Computed values

According to r2SCAN, gallium selenide (GaSe) (space group Fm3̄m, no. 225) has a DOS within ~0.2 eV of E_F of 0.408 states/eV per atom and a Fermi-surface average of v_F of 9.795 10⁵ m/s.